Computed values

Task: estimate the MACE-MPA-0 (machine-learned potential) result for thortveitite-type indium germanate [C2/m, no. 12] (strained +3.6% in shear between [100] and [010]).
Answer: energy difference ΔE with respect to the unstrained lattice 2.499 meV atom⁻¹ and shear stress 1.636 GPa

Q: What does DFT-HSE06 give for ZnSnBi2 [I-42d, no. 122] (-0.75% [001] uniaxial strain)?
A: The energy difference ΔE with respect to the unstrained lattice is 0.222 meV atom⁻¹ and the σ (uniaxial, tension positive) is -0.275 GPa.